Simulation summary

MgSnAs2 (R3m), (11-20) surface, 6.4 Å film by PET-OMat-S (machine-learned potential) => E<sub>surf</sub> 0.50 J/m2